antiperovskite HNa3Te, Bi_{Te}, on 1 of 8 sublattice sites by PBEsol+D3(BJ) => total spin moment m_s of the cell 1 μB, largest local magnetic moment (spin contribution) 0.221 μB
As4Ga7P3 in No. 44, Ge_{Ga} (site 4 of 7), on 1 of 14 sublattice sites by HSE06 => substitution energy 1.9 eV
ordered W0.25Mo0.75 in No. 223, H_{i}^{×}, 32-atom supercell by r²SCAN => maximum atomic displacement in the host lattice 0.067 Å
Ti12In3Sn in Pmmm, Cd substituting for In (site 1 of 2), 1 in 6 by PBEsol => density of electronic states g(E) within roughly 0.4 eV on either side of the Fermi level 1.396 states/eV per atom
SrSnS2F in P4/nmm, (100) surface, 3.9 Å film by r²SCAN => density of electronic states g(E) within roughly 0.2 eV on either side of the Fermi level 0.683 states/eV per atom
CeClTe in No. 129 by HSE06 => largest local magnetic moment (spin contribution) 0.987 μB
Al2Au2U in No. 67 by PBEsol (remark: not the ground state) => softest optical mode frequency at q = 0 (negative if unstable) 47.89 1/cm
As2Ga6InP5 in No. 160, V_{P}^{×} (site 5 of 5), 42-atom supercell by r2SCANh (remark: doubtful) => total spin moment m_s of the cell 1 μB, largest local magnetic moment (spin contribution) 0.132 μB
BiSb3Te6 in P21/m, (010) surface, 8.5 Å film by HSE06 => E_vac − E_VBM 5.2 eV
nickel germanate (Ni2GeO4) in No. 227, H_{O}, on 1 of 16 sublattice sites by r2SCAN+rVV10 => total spin moment m_s of the cell 15 μB, largest local magnetic moment (spin contribution) 1.681 μB
NbTiZn4 in No. 216, V_{Nb}^{×}, 24-atom supercell by r²SCAN => density of electronic states g(E) within roughly 0.4 eV on either side of the Fermi level 0.743 states/eV per atom
(10-10) Al3As2Sb surface in No. 186, film 3.6 angstroms in thickness by GW (G0W0@r2SCAN) => calculated VBM–CBM gap 3.4 eV